DFT results

Ca2PbN2 in P42/mbc, (001) surface by r2SCAN meta-GGA → surface energy 0.4 J/m^2